First-principles data

| crystal | system | functional | remark | result |
|---|---|---|---|---|
| amorphous oxide of Ga and Zn in the atomic ratio 1:1 | Zn atom (bonded to 4 O; 3.52 Å from the defect) at an O vacancy holding one H (charge +1; as H on metal; the missing O was bonded to 2 Ga and 1 Zn; nearest metals Ga at 1.8 Å, Ga at 1.9 Å, Zn at 2.6 Å, Zn at 2.9 Å and Ga at 3.3 Å) | HSE06 on r2SCAN geometries | such values missed their lab check; a learned potential made the glass | ⁶⁷Zn C_Q -17.9 MHz |
| amorphous In-Ga-Zn oxide (In:Ga:Zn = 1:3:2) | Zn atom (bonded to 4 O and 1 H; to 4 O without the defect; 1.96 Å from the defect) at an O vacancy holding one H (charge -1; as H on metal; the missing O was bonded to 2 Ga and 2 Zn; nearest metals Ga at 1.8 Å, Zn at 2.2 Å, Ga at 2.4 Å, Zn at 3.3 Å and Ga at 3.6 Å) | LAK on r2SCAN geometries | such values missed their lab check; a learned potential made the glass; metals trap two of the electrons, and in HSE06 such forms are almost never as stable as charge +1 | ⁶⁷Zn C_Q 40.2 MHz |
| amorphous oxide of In and Zn in the atomic ratio 1:2 | Zn atom (bonded to 4 O; 2.88 Å from the defect) at an O vacancy (charge +2; the missing O was bonded to 2 In and 2 Zn; nearest metals Zn at 1.7 Å, In at 2.2 Å, In at 2.3 Å, Zn at 2.9 Å and Zn at 3.2 Å) | LAK on r2SCAN geometries | such values missed their lab check; a learned potential made the glass | ⁶⁷Zn C_Q 25.7 MHz |
| amorphous oxide of Ga and Zn in the atomic ratio 2:1 | Zn atom (bonded to 4 O at 1.89 to 2.12 Å), defect-free, melt-quenched sample 6 | LAK on r2SCAN geometries | such values missed their lab check; a learned potential made the glass; the sign means little, as η is near 1 | ⁶⁷Zn C_Q 17.9 MHz |
| amorphous In-Ga-Zn oxide (In:Ga:Zn = 2:1:2) | Zn atom (bonded to 5 O; 3.54 Å from the defect) at an O vacancy holding two H (charge +2; as one H on metal and a hydroxyl; the missing O was bonded to 2 In and 1 Zn; nearest metals In at 1.8 Å, Zn at 2.5 Å, Zn at 2.7 Å, In at 2.8 Å and Zn at 3.2 Å) | HSE06 on r2SCAN geometries | such values missed their lab check; a learned potential made the glass; the structure isn't a minimum in HSE06; includes a lasting rearrangement of the glass; the sign means little, as η is near 1 | ⁶⁷Zn C_Q 17.1 MHz |
| a-In–Ga–Zn–O with cation ratio In:Ga:Zn = 2:1:3 | Zn atom (bonded to 4 O; 3.37 Å from the defect) at interstitial H (charge -1; as H on metal; nearest metals Ga at 1.6 Å, In at 2.1 Å, In at 2.9 Å, Zn at 3.4 Å and Ga at 3.7 Å) | HSE06 on r2SCAN geometries | such values missed their lab check; a learned potential made the glass; usually not the lowest form at this charge; includes a lasting rearrangement of the glass | ⁶⁷Zn C_Q 27.2 MHz |
| amorphous oxide of In and Zn in the atomic ratio 1:3 | Zn atom (bonded to 4 O; 3.87 Å from the defect) at an O vacancy (charge 0; the missing O was bonded to 1 In and 3 Zn; nearest metals In at 1.7 Å, Zn at 1.8 Å, Zn at 2.1 Å, Zn at 2.5 Å and In at 3.3 Å) | r2SCAN | such values missed their lab check; a learned potential made the glass; it may ionize in a larger cell; the sign means little, as η is near 1 | ⁶⁷Zn C_Q 26.0 MHz; asymmetry η_Q of the quadrupole coupling tensor 0.98 |
| a-In–Ga–Zn–O with cation ratio In:Ga:Zn = 1:1:2 | Zn atom (bonded to 4 O; 2.62 Å from the defect) at interstitial H (charge -1; as H on metal; nearest metals Zn at 1.6 Å, Zn at 1.9 Å, Ga at 2.5 Å, Zn at 2.6 Å and Ga at 3.0 Å) | r2SCAN | such values missed their lab check; a learned potential made the glass; usually not the lowest form at this charge | ⁶⁷Zn C_Q 24.4 MHz; asymmetry η_Q of the quadrupole coupling tensor 0.52 |
| a-In–Ga–Zn–O with cation ratio In:Ga:Zn = 5:1:3 | Zn atom (bonded to 4 O at 1.97 to 2.04 Å), defect-free, melt-quenched sample 5 | r2SCAN with semicore states | such values missed their lab check; a learned potential made the glass; the sign means little, as η is near 1 | ⁶⁷Zn C_Q -10.4 MHz |
| amorphous oxide of In and Zn in the atomic ratio 1:5 | Zn atom (bonded to 4 O; 3.77 Å from the defect) at an O vacancy (charge +2; the missing O was bonded to 1 In and 3 Zn; nearest metals Zn at 1.7 Å, Zn at 1.9 Å, Zn at 2.5 Å, In at 2.7 Å and Zn at 3.3 Å) | r2SCAN | such values missed their lab check; a learned potential made the glass; includes a lasting rearrangement of the glass | ⁶⁷Zn C_Q -22.1 MHz; asymmetry η_Q of the quadrupole coupling tensor 0.85 |
| amorphous Ga-Zn oxide (Ga:Zn = 1:2) | Zn atom (bonded to 4 O at 1.93 to 2.04 Å) (the lower in coupling of 2 such), defect-free, quenched sample 4 | r2SCAN with semicore states | such values missed their lab check; a learned potential made the glass | ⁶⁷Zn C_Q -14.9 MHz |
| amorphous oxide of Ga and Zn in the atomic ratio 1:5 | Zn atom (bonded to 4 O; 3.84 Å from the defect) at an O vacancy (charge 0; the missing O was bonded to 1 Ga and 2 Zn; nearest metals Zn at 1.6 Å, Zn at 1.6 Å, Ga at 2.4 Å, Zn at 2.7 Å and Zn at 2.8 Å) | r2SCAN | such values missed their lab check; a learned potential made the glass | ⁶⁷Zn C_Q 14.4 MHz; asymmetry η_Q of the quadrupole coupling tensor 0.20 |
| amorphous In-Ga-Zn oxide (In:Ga:Zn = 2:1:1) | Zn atom (bonded to 4 O; 3.54 Å from the defect) at an O vacancy (charge 0; the missing O was bonded to 2 In, 1 Ga and 1 Zn; nearest metals Ga at 2.2 Å, Zn at 2.2 Å, In at 2.3 Å, In at 2.6 Å and In at 3.0 Å) | LAK on r2SCAN geometries | such values missed their lab check; a learned potential made the glass; includes a lasting rearrangement of the glass | ⁶⁷Zn C_Q 19.2 MHz |
| a-In–Ga–Zn–O with cation ratio In:Ga:Zn = 5:1:6 | Zn atom (with a share of the trapped electrons; neighbours O at 1.93, 2.08 and 2.13 Å; nearest metal Zn at 2.46 Å; 1.64 Å from the defect) at an O vacancy with one H 2.7 Å away (charge -1; as H on metal; the missing O was bonded to 1 In and 3 Zn; the metals nearest to the vacant site are Zn at 1.6 Å, Zn at 1.8 Å, In at 2.0 Å, Zn at 2.2 Å and Zn at 3.1 Å) | LAK on r2SCAN geometries | such values missed their lab check; a learned potential made the glass; it may ionize in a larger cell; metals trap two of the electrons, and in HSE06 such forms are almost never as stable as charge +1 | ⁶⁷Zn C_Q -17.7 MHz; asymmetry η_Q of the quadrupole coupling tensor 0.83 |
| amorphous oxide of In and Zn in the atomic ratio 2:1 | Zn atom (bonded to 4 O; 2.97 Å from the defect) at an O vacancy holding two H (charge 0; as two H on metals; the missing O was bonded to 1 In and 2 Zn; nearest metals Zn at 2.0 Å, In at 2.1 Å, Zn at 2.3 Å, In at 3.4 Å and In at 3.4 Å) | LAK on r2SCAN geometries | such values missed their lab check; a learned potential made the glass | ⁶⁷Zn C_Q 22.2 MHz |
| a-In–Ga–Zn–O with cation ratio In:Ga:Zn = 1:3:6 | Zn atom (bonded to 5 O; 2.29 Å from the defect) at an O vacancy with one H 3.7 Å away (charge -1; as H on metal; the missing O was bonded to 1 Ga and 3 Zn; the metals nearest to the vacant site are Ga at 1.3 Å, Ga at 1.7 Å, Zn at 2.3 Å, Zn at 3.3 Å and Zn at 3.4 Å) | LAK on r2SCAN geometries | such values missed their lab check; a learned potential made the glass; metals trap two of the electrons, and in HSE06 such forms are almost never as stable as charge +1 | ⁶⁷Zn C_Q 18.7 MHz |
| amorphous In-Ga-Zn oxide (In:Ga:Zn = 3:1:2) | Zn atom (bonded to 4 O; 3.98 Å from the defect) at interstitial H (charge -1; as a hydroxyl; nearest metals Zn at 2.6 Å, In at 2.8 Å, Ga at 2.8 Å, In at 2.8 Å and Zn at 2.9 Å) | HSE06 on r2SCAN geometries | such values missed their lab check; a learned potential made the glass; it may ionize in a larger cell; metals trap two of the electrons, and in HSE06 such forms are almost never as stable as charge +1 | ⁶⁷Zn C_Q 20.0 MHz |
| amorphous In-Ga-Zn oxide (In:Ga:Zn = 2:3:1) | Zn atom (bonded to 4 O; 3.48 Å from the defect) at an O vacancy holding one H (charge +1; as H on metal; the missing O was bonded to 2 Ga and 1 Zn; nearest metals Ga at 1.7 Å, Ga at 1.7 Å, Zn at 2.6 Å, Ga at 3.5 Å and Zn at 3.5 Å) | HSE06 on r2SCAN geometries | such values missed their lab check; a learned potential made the glass; includes a lasting rearrangement of the glass | ⁶⁷Zn C_Q 12.3 MHz |